First-principles data

At the r²SCAN+rVV10 level, the reaction O-H* + HfCp2Me2 → O-Hf(C5H5)Me2* + CpH (HfCp2Me2 = bis(cyclopentadienyl)dimethylhafnium) on a-HfO2 with a surface OH coverage of 6.7 per nm² (1.19 nm² cell) (remark: not checked against measurements; one patch of a glass that a learned potential made) shows an adsorbed-product state energy with respect to the isolated reactants of -1.03 eV, a ΔE_rxn (separated reactants → separated products) of -0.52 eV and a reaction energy for desorption of the gaseous product of 0.51 eV.
At the rev-vdW-DF2 level, the reaction CNH* → NH* + C* on Ni(111) (remark: not checked against measurements) shows an energy of reaction with all species adsorbed separately of 0.13 eV.
At the r²SCAN+rVV10//rev-vdW-DF2 level, the elementary step SiFI* + * → SiI* + F* on NiSi2(111) with Si termination (remark: not checked against measurements) shows an energy of reaction with all species adsorbed separately of -0.41 eV.
At the optB88-vdW//rev-vdW-DF2 level, the bond scission of adsorbed Al(CH3)2 that gives Al(CH3)* and CH3* on the Al-terminated (100) surface of RuAl (remark: this method puts whole depositions too far uphill) shows an energy of reaction with all species adsorbed separately of 0.33 eV.
According to r²SCAN+rVV10//rev-vdW-DF2, the reaction (Cp)* → cyclo[CCHCHCHCH]* + H* on Si-terminated C54-TiSi2(111) (remark: not checked against measurements; the surface itself rearranges) has an energy of reaction with all species adsorbed separately of 0.10 eV.
According to rev-vdW-DF2, Ir(CO)2* → Ir(CO)* + CO* on Ir(211) (remark: this method puts whole depositions too far uphill) has an energy of reaction with all species adsorbed separately of -0.34 eV.
According to optB88-vdW//rev-vdW-DF2, the reaction MoI4* + Si* → MoI3* + SiI* on Si-terminated Mo5Si3(110) (remark: this method puts whole depositions too far uphill) has an energy of reaction with all species adsorbed separately of -1.90 eV.
At the rev-vdW-DF2 level, the reaction Si2Cl6* → 2 SiCl3* on Ni-terminated δ-Ni2Si(100) (axes b < a < c) (remark: not checked against measurements) shows an energy of reaction with all species adsorbed separately of -2.08 eV.